{"formula": "CH3NH2 adsorbed on Ir(111)", "xc": "detailed balance with unit sticking on rev-vdW-DF2", "remark": "this method missed its lab check on binding energies", "common logarithm of the desorption rate coefficient k_des in s⁻¹ at 200 °C": 1.7, "common logarithm of the desorption rate coefficient k_des in s⁻¹ at 300 °C": 4.3, "common logarithm of the desorption rate coefficient k_des in s⁻¹ at 400 °C": 6.1}
{"formula": "SiH3OC(CH3)(CHC(CH3)(O)) adsorbed on the Cu(111) surface", "xc": "detailed balance with unit sticking on r2SCAN+rVV10//rev-vdW-DF2", "remark": "the same calculation in rev-vdW-DF2 missed its lab check on binding energies; a lower, chelated state may have been missed; some starts fell apart, so it may be short-lived", "common logarithm of the desorption rate coefficient k_des in s⁻¹ at 200 °C": 3.9, "common logarithm of the desorption rate coefficient k_des in s⁻¹ at 300 °C": 6.2, "common logarithm of the desorption rate coefficient k_des in s⁻¹ at 400 °C": 7.8}
{"formula": "CH3CH2CH2CH3 adsorbed on Al/Rh-terminated RhAl(110)", "xc": "detailed balance with unit sticking on r2SCAN+rVV10//rev-vdW-DF2", "remark": "the same calculation in rev-vdW-DF2 missed its lab check on binding energies", "common logarithm of the desorption rate coefficient k_des in s⁻¹ at 200 °C": 9.5, "common logarithm of the desorption rate coefficient k_des in s⁻¹ at 300 °C": 10.6, "common logarithm of the desorption rate coefficient k_des in s⁻¹ at 400 °C": 11.3}
{"formula": "adsorbed RuCl3 on Ru(0001)", "xc": "detailed balance with unit sticking on r2SCAN+rVV10//rev-vdW-DF2", "remark": "the same calculation in rev-vdW-DF2 missed its lab check on binding energies; some starts fell apart, so it may be short-lived", "common logarithm of the desorption rate coefficient k_des in s⁻¹ at 200 °C": -37.2, "common logarithm of the desorption rate coefficient k_des in s⁻¹ at 300 °C": -27.6, "common logarithm of the desorption rate coefficient k_des in s⁻¹ at 400 °C": -20.9}
{"formula": "cyclo-C(CH2CH3)CH2CH2CH2CH adsorbed on the Ni/Si-terminated NiSi(111) surface", "xc": "detailed balance with unit sticking on rev-vdW-DF2", "remark": "this method missed its lab check on binding energies", "common logarithm of the desorption rate coefficient k_des in s⁻¹ at 200 °C": 1.9, "common logarithm of the desorption rate coefficient k_des in s⁻¹ at 300 °C": 4.8, "common logarithm of the desorption rate coefficient k_des in s⁻¹ at 400 °C": 6.9}
{"formula": "SiBrI3/NbSi2(10-12) (Si-terminated)", "xc": "detailed balance with unit sticking on r2SCAN+rVV10//rev-vdW-DF2", "remark": "the same calculation in rev-vdW-DF2 missed its lab check on binding energies", "common logarithm of the desorption rate coefficient k_des in s⁻¹ at 200 °C": 9.3, "common logarithm of the desorption rate coefficient k_des in s⁻¹ at 300 °C": 10.6, "common logarithm of the desorption rate coefficient k_des in s⁻¹ at 400 °C": 11.4}
{"formula": "cyclo[C(CH2)CHCHCHCH] adsorbed on Sc/Si-terminated ScSi(010) (axes c < a < b)", "xc": "detailed balance with unit sticking on rev-vdW-DF2", "remark": "this method missed its lab check on binding energies", "common logarithm of the desorption rate coefficient k_des in s⁻¹ at 200 °C": -15.3, "common logarithm of the desorption rate coefficient k_des in s⁻¹ at 300 °C": -9.6, "common logarithm of the desorption rate coefficient k_des in s⁻¹ at 400 °C": -5.6}
{"formula": "HF/RuAl(100) (Al-terminated)", "xc": "detailed balance with unit sticking on RPBE//rev-vdW-DF2", "remark": "the same calculation in rev-vdW-DF2 missed its lab check on binding energies; some starts fell apart, so it may be short-lived", "common logarithm of the desorption rate coefficient k_des in s⁻¹ at 200 °C": 12.6, "common logarithm of the desorption rate coefficient k_des in s⁻¹ at 300 °C": 12.8, "common logarithm of the desorption rate coefficient k_des in s⁻¹ at 400 °C": 12.9}